| Formula | System | Theory | Remark | Result |
|---|---|---|---|---|
| amorphous In-Zn oxide (In:Zn = 1:1) | Zn atom (bonded to 4 O; 3.95 Å from the defect) at an O vacancy holding one H (charge +1; as H on metal; the missing O was bonded to 3 In and 1 Zn; nearest metals In at 2.0 Å, In at 2.3 Å, In at 2.5 Å, Zn at 2.6 Å and Zn at 2.6 Å) | HSE06 on r2SCAN geometries | such values missed their lab check; a learned potential made the glass | ⁶⁷Zn C_Q 33.4 MHz |
| H-passivated Si(100)-2×1 surface made up of H–Si–Si–H dimers | band of the symmetric Mo-Cl stretch of Cl bonded to Mo (mixed with the motion of the slab's own bonds; one mode per cell) at the reacting site after the step Si-H* + MoCl5 → Si-MoCl4* + HCl, cell covering 1.2 square nanometres | DFT-PBEsol | the product may have lower forms; less sure, as it couples to atoms that were held | ν̃_harm 378 cm^-1 |
| amorphous In-Zn oxide (In:Zn = 1:2) | O atom (bonded to 1 In and 3 Zn at 1.96 to 2.18 Å), defect-free, quenched sample 1 | DFT-r2SCAN | such values missed their lab check; a learned potential made the glass | ¹⁷O NMR quadrupolar coupling parameter C_Q 1.73 MHz; quadrupole asymmetry parameter η 0.56 |
| amorphous Al2O3 with 7.2 OH per nm² | dichlorobis(cyclopentadienyl)hafnium adsorbed, 1.11 nm² cell | HSE06-D3(BJ)//r2SCAN+rVV10 | not checked against measurements; one patch of a glass that a learned potential made; the slab has a lower form | molecular ΔE_ads (negative for binding) -1.52 eV |
| gaseous MoF2(NH2) | name: amidodifluoromolybdenum | CCSD(T)//ωB97X-D3(BJ) | not checked against measurements; a ground state's spin is unsure | AEA 0.83 eV; vertical electron detachment energy of the anion 0.85 eV |
| CBr + F channel of gas-phase CFBr dissociation | - | r2SCAN-D4//ωB97X-D3(BJ) | not checked against measurements | D_0 4.99 eV |
| the reaction Ti(CH3CH(CH3)O)2* + H* → Ti(CH3CH(CH3)O)* + CH3CH(CH3)OH* on N/Ti-terminated TiN(100) | - | harmonic transition-state theory on rev-vdW-DF2 | this method missed its lab check on barriers | 200 °C forward rate constant per site at unit coverages, log10(k/s⁻¹) -12.7; 300 °C forward rate constant per site at unit coverages, log10(k/s⁻¹) -8.1; 400 °C forward rate constant per site at unit coverages, log10(k/s⁻¹) -4.9; base-10 logarithm of the per-site reverse rate constant in s⁻¹ at 300 °C and unit coverages 10.8 |
| hydroxylated (101) surface of α-cristobalite SiO₂, 4.9 OH nm⁻², all single silanols | reaction O-SiH(NMe2)2* + O3 → O-Si(NMe2)2(OOOH)* (oxidant's insertion; following O-H* + SiH(NMe2)3 → O-SiH(NMe2)2* + HNMe2; the grafted Si is bonded to one O of the surface), cell cross-section 1.63 nm² parallel to the surface | RPBE//r2SCAN+rVV10 | not checked against measurements; one determinant describes ozone poorly | activation barrier relative to the adsorbed state 0.21 eV; saddle-point energy relative to the separated reactants 0.16 eV; reverse barrier 2.72 eV |
| SiF2 adsorbed on bare anatase TiO2(101) | coverage 0.86 per nm², intact | r2SCAN+rVV10 | the gap nearly closes, so it's sensitive to the cell and method | sum of the net atomic Bader charges over the adsorbate 1.62 e; adsorbate-induced shift of the vacuum level -0.30 eV |
| F at a Σ = 5 (001) twist boundary in bcc Mo | lowest-energy site, one solute atom per 0.99 nm² | DFT-r2SCAN | - | solute-to-nearest-Mo distance for the F solute 2.28 Å; Bader charge of solute F -0.83 e; F solute Voronoi volume 12.5 Å³ |
| free-standing SnO monolayer with Sb at the Sn site | - | r2SCAN+rVV10 | a lower bound, as the guest's own compounds aren't counted; not checked against measurements | formation energy of the neutral defect (Sn-rich, Sb from solid Sb) 1.83 eV; formation energy of the neutral defect (O-rich, Sb from solid Sb) -0.80 eV |
| gas-phase dissociative electron attachment e⁻ + B(NHMe)3 → B(NHMe)2 + NHMe⁻ | - | B2GP-PLYP-D3(BJ)//ωB97X-D3(BJ) | not checked against measurements | thermochemical threshold E_th(0 K) 4.64 eV |